Computed values

interstitial O atom in the vicinity of the a-HfO$_{2}$/a-InGaZnO$_{4}$ interface, depth of 1.4 Å in amorphous InGaZnO$_{4}$ from interface 1, 1 O neighbor(s) in charge state +2, 1 Ga and 3 Zn neighbor(s) in charge state -2
functional: hybrid DFT (HSE06)
remark: one site in one model; a metastable level; the glass itself may hold the carrier; includes a wider rearrangement of the stack; the defect moves or rebonds away from this site; this method missed its lab check; includes rebonding
vertical transition level relative to the a-InGaZnO$_{4}$ valence band maximum, q = -1 → -2: 3.65 eV
E$_{relax}$ after vertical transition (-1 → -2): 1.79 eV
vertical transition level relative to the a-InGaZnO$_{4}$ valence band maximum, q = -2 → -1: 0.63 eV
E$_{relax}$ after vertical transition (-2 → -1): 1.23 eV
configuration-coordinate difference ΔQ between the -1 and -2 charge states: 5.6 amu^½ Å

interstitial O atom in the vicinity of the a-Al$_{2}$O$_{3}$/a-InGaZnO$_{4}$ interface, 2.3 Å into the amorphous Al2O3 from interface 1, bonded to 1 Al + 1 In + 1 O at charge +1, bonded to 2 Al + 1 In at charge -2
functional: hybrid DFT (HSE06)
remark: one site in one model; includes a wider rearrangement of the stack; not converged with the cell's size; this method missed its lab check; includes rebonding
vertical transition level relative to the a-InGaZnO$_{4}$ valence band maximum, q = +1 → 0: 3.03 eV
E$_{relax}$ after vertical transition (+1 → 0): 1.98 eV
configuration-coordinate difference ΔQ between the +1 and 0 charge states: 17.9 amu^½ Å

interstitial H atom in the vicinity of the a-SiO$_{2}$/a-InGaZnO$_{4}$ interface, on the a-InGaZnO$_{4}$ side, 1.9 Å from interface 2, bonds: 1 O at charge +1, 1 Zn at charge -1
functional: hybrid DFT (HSE06)
remark: one site in one model; one charge is only metastable; the H stays a proton, with its electrons on the stack's own atoms; this method missed its lab check; includes rebonding
vertical transition level relative to the a-InGaZnO$_{4}$ valence band maximum, q = 0 → +1: 2.10 eV
E$_{relax}$ after vertical transition (0 → +1): 2.00 eV
configuration-coordinate difference ΔQ between the +1 and 0 charge states: 13.0 amu^½ Å